Computed values

| crystal | symmetry | functional | electron effective mass [m₀] |
|---|---|---|---|
| PbMgP2O8 | C2/m | DFT (PBEsol) | 0.68 |
| CsPS2 | R-3m | TASK | 0.26 |